DFT results

r2SCAN+rVV10 predicts that a polar o-phase (Pca21) Hf0.5Zr0.5O2 (110) film with 4 layers of metal ions and vacuum on both sides (P ∥ c, alternating Hf/Zr planes, unpassivated) (remark: not checked against measurements) has a surface stress along the 5.06 Å cell edge (tensile positive) of -2.94 N/m, a surface stress f_⊥ (perpendicular to the 5.06 Å cell edge, positive for tension) of 0.98 N/m and a shear surface stress along the 5.06 Å cell edge (absolute value) of 0.01 N/m.
r²SCAN predicts that the polar Pca2₁ phase of ZrO2 with 6.25 cat.% Ba and 6.25 cat.% W (mechanically free, single Zr28Ba2W2O64 SQS, monodomain, long axis as 1, polarization as 3, sign of P taken from the fluorite reference) (remark: not checked against measurements; the polar phase is strongly distorted) has an elastic stiffness C44 of 47 GPa, an elastic stiffness C55 of 39 GPa and an elastic stiffness C66 of 69 GPa.
r2SCAN + a Boltzmann size-effect model gives hexagonal ReB2 [P63/mmc] ((11-20) top surface, current in that plane and perpendicular to [1-100], single crystal with fully diffuse surfaces) (remark: not checked against measurements; its bulk resistivity comes from a calculation that missed its lab check) a resistivity at 295 K for a film thickness of 5 nm of 5.13 μΩ·cm, a resistivity at 295 K for a film thickness of 10 nm of 4.01 μΩ·cm and a resistivity at 295 K for a film thickness of 20 nm of 3.41 μΩ·cm.
r²SCAN predicts that Si on Al's site in Al3Sc [Pm-3m] (remark: not checked against measurements) has a formation energy above that of the most favorable Si site, at the Al-rich extreme where the formation energy of a native defect falls to zero of 0.00 eV, a formation energy above that of the most favorable Si site, at the Sc-rich extreme where the formation energy of a native defect falls to zero of 0.00 eV and an E_f − E_f,min for Si sites at mid-range chemical potentials of 0.00 eV.